Computed values

trigonal Al3 Cu2 (space group #164), under biaxial strain of -1.6% in the (101̄0) plane / EAM (force field) / energy relative to the unstrained cell -0.992 meV/atom / mean in-plane stress, positive in tension 1.533 GPa
high quartz (SiO₂), [0001] axis strained uniaxially by +1.6% / r²SCAN / energy relative to the unstrained cell 1.131 meV/atom / uniaxial stress, positive in tension 1.754 GPa
M-Nb₂O₅, [110] axis strained uniaxially by -2% / CHGNet 0.3.0 (machine-learned potential) / energy relative to the unstrained cell 4.044 meV/atom / uniaxial stress, positive in tension -4.409 GPa
rhombohedral Pb4 Se2 Sn3 Te5 (space group #160), under biaxial strain of -0.75% in the (0001) plane / PET-OMat-S (machine-learned potential) / energy relative to the unstrained cell 0.523 meV/atom / mean in-plane stress, positive in tension -0.351 GPa
monoclinic C3 Ge1 Si4 (space group #6), applied [100]–[010] shear of +2.4% / PET-OMat-S (machine-learned potential) / energy relative to the unstrained cell 2.119 meV/atom / shear stress 2.236 GPa
trigonal Ba1 Mg2 O8 P2 (space group #147), under biaxial strain of -1% in the (0001) plane / r²SCAN / energy relative to the unstrained cell 1.362 meV/atom / mean in-plane stress, positive in tension -1.193 GPa
tetragonal Fe3 Mn2 Ni2 (space group #107), under biaxial strain of -3% in the (110) plane / MACE-MPA-0 (machine-learned potential) / energy relative to the unstrained cell 14.59 meV/atom / mean in-plane stress, positive in tension -7.370 GPa
monoclinic Cd1 Pb3 Se1 Te3 (space group #8), under biaxial strain of +3% in the (001) plane / GGA-PBEsol / energy relative to the unstrained cell 12.81 meV/atom / mean in-plane stress, positive in tension 2.134 GPa
tetragonal Br2 Cs1 H1 (space group #140), applied [110]–[001] shear of +0.75% / r²SCAN / energy relative to the unstrained cell 0.029 meV/atom / shear stress 0.037 GPa
Hf2SnS5Se (space group P3m1), -1.5% biaxial strain in the (0001) plane / PET-OMat-S+D3(BJ) (machine-learned potential) / energy relative to the unstrained cell 5.132 meV/atom / mean in-plane stress, positive in tension -2.468 GPa
monoclinic Hf1 S4 Sn1 (space group #12), under biaxial strain of -3% in the (100) plane / rev-vdW-DF2 / energy relative to the unstrained cell 19.56 meV/atom / mean in-plane stress, positive in tension -4.742 GPa / density of states within about 0.2 eV of the Fermi level 0.088 states/eV per atom
tetragonal Co3 Mo1 Ru3 Ta1 (space group #115), applied [100]–[001] shear of +1.5% / PET-OMat-S (machine-learned potential) / energy relative to the unstrained cell 1.533 meV/atom / shear stress 2.453 GPa